DFT results

Calculations on Cs2RuO4 (Pnma) with DFT (r2SCAN) yield a volumetric mass density of 4.51 g/cm^3, a formation energy with respect to competing phases of -60 meV per atom and an energy of cohesion of 4.22 eV atom⁻¹. Calculations on a (312)-oriented surface of Co4Ni (#87) with DFT (r2SCAN) yield a work function of 4.44 eV. Calculations on CuAlTe2 (I-42d) with the RPA on formation and cohesion (on r²SCAN's orbitals) yield a formation energy in the random phase approximation of -0.52 eV atom⁻¹ and a RPA cohesive energy of 3.25 eV atom⁻¹. With DFT (r2SCAN), we obtain for Li5Tl2 (#166) an equilibrium crystal shape (ECS) elongation of 1, a Wulff shape flatness of 1.04, a Wulff area ratio A_{hkl}/A_total for the dominant form of 30 %, a mean surface energy of the equilibrium morphology of 0.61 J m⁻², a formation energy at a particle size of 5 nm of -0.180 eV atom⁻¹ and a sphericity of the Wulff shape of 0.95. Calculations on the (331) surface of MgCo7Si16 (Fm-3m) (no spin) with DFT (r2SCAN) (remark: perhaps lowered by a distortion) yield a surface energy γ of 1.43 J m⁻². With DFT (r2SCAN), we obtain for Hf2Ta2Al3 (#191) a formation enthalpy of -0.41 eV atom⁻¹. With DFT (r2SCAN), we obtain for the (10-11) surface of Pb3V2O8 (R-3m) (remark: perhaps lowered by a distortion) a surface energy γ of 0.59 J m⁻². Calculations on Ga2SnO4 (Ama2) with derived from the study of a defect (r²SCAN, against HSE06's band edges), and from the study of self-trapping (r²SCAN, with the carrier's self-interaction removed) yield a ΔE for replacing h⁺ with H⁺ of -0.07 eV. Calculations on the (010) surface of Mg3RhSn (Cmcm) with DFT (PBEsol) yield a work function of 3.48 eV. Calculations on ZnBeSe2 (I-42d) with G0W0 with spin-orbit coupling yield a computed band gap of 3.96 eV. With DFT (r2SCAN), we obtain for a neutral N vacancy defect in HfTi2N (#65) (in the nitrogen-rich limit) a formation energy E_f of 4.57 eV. With DFT (r2SCAN), we obtain for Ti4N (C2/m) a formation enthalpy of -0.86 eV atom⁻¹.